Simulation summary

crystal  symmetry  case  method  result
MgCd2O3  Cmc21  -  PBEsol  calculated widest gap near the Fermi level 0.792 eV; calculated gap between filled and empty levels 0.792 eV
Hf2MoPtSi2  Pmn2_1, orthorhombic  Zr atom occupying a Hf lattice site (9-fold site), site fraction 1/8  r2SCAN+D3(BJ)-ATM  density of states within about 0.4 eV of the Fermi level 0.506 states/eV per atom
RuB(10-10) slab  P6_3/mmc, hexagonal  12.3 Å thick layer  HSE06  calculated band gap 0.00 eV
zinc-blende ZnPo  -  -  PBEsol  calculated gap between filled and empty levels 0.000 eV